Calculated properties

| crystal | symmetry | method | remark | mixing energy relative to GeSi7 and SnSi7 in the I-42m structure [meV/atom] |
|---|---|---|---|---|
| ordered Sn0.0625Ge0.0625Si0.875 | Amm2 | r2SCANh | doubtful: it includes the strain energy of another functional's geometry | 5.075 |